crystal & space group & method & result \\
\hline
tetragonal AgCuIn₂S₄ & I4̄2m & r2SCAN meta-GGA & lowest zone-center optical phonon frequency (negative if imaginary) 48.68 cm-1 \\
monoclinic Mg₂SnS₃O & Cm & GGA-PBEsol & ΔHf -1.12 eV per atom \\